Computed values

ZrPd2Au (I4/mmm) by PBEsol -> lowest zone-centre optic mode frequency (negative when imaginary) 124.4 cm-1
GaAl4P2As3 (R3m), (11-20) surface, 7.9 Å film by LDA -> conduction band minimum below the vacuum level 4.46 eV
Nb5Ge (Cmmm), (010) slab, 6.8 Å film by r2SCAN -> electronic density of states near the Fermi level (within about 0.2 eV) 1.124 states/eV per atom
Ga7AlTe2Se6 (P3m1), Cd substituting for Ga (site 3 of 7), 1 in 28 by r²SCAN+D3(BJ)-ATM -> substitution energy 1.00 eV
Ti2CSi MAX phase, neutral C on the Si site (C_Si), 32-atom cell, from the pure elements by r2SCAN -> ΔEf 2.68 eV
Fe2ZnAl (I-4m2) by PET-OMat-S (machine-learned potential) -> bulk modulus 133 GPa
V6IrNi (Pm-3), Au substituting for Ir, 1 in 4 by HSE06 -> electronic density of states near the Fermi level (within about 0.4 eV) 0.748 states/eV per atom
LaYAgAl (F-43m) by r2SCAN -> V/N 26.3 Å^3/atom